Computed values

At the GW (G0W0 from r2SCAN) level, C8H9NOS [P-1, triclinic] (at a pressure of 4.5 GPa) shows a computed band gap of 5.32 eV.

According to r2SCAN0+SOC, Tl2O6BrCl [R3m] (remark: doubtful: it relaxed to a cell whose proportions differ from the given one's by over 8%) has a computed band gap of 6.36 eV.

According to HSE06+D3, ordered Ga0.875Al0.125Te0.25Se0.75 [P3m1, trigonal] (at a pressure of 4 GPa) has a computed band gap of 1.14 eV.

According to HSE06 hybrid DFT, TaNbCo5Ni [P4/mmm, tetragonal] has a computed band gap of 0.00 eV.

At the DFT (PBEsol) level, Ba4AgAuO6 [Cmcm, orthorhombic] (at a pressure of 20 GPa) shows a computed band gap of 1.56 eV.

According to DFT (PBEsol), Hf3Ta3In2 [I4mm, tetragonal] has a computed band gap of 0.00 eV.

According to r2SCAN meta-GGA, ZrTi5AlP2 [Amm2, orthorhombic] has a computed band gap of 0.00 eV.

Experimentally, unstrained NbO2 (I41/a) has a band gap of 0.88 eV. At the AM05 level, NbO2 [I41/amd, tetragonal] (under biaxial strain of +1.5% in the (001) plane) shows a computed band gap of 0.00 eV.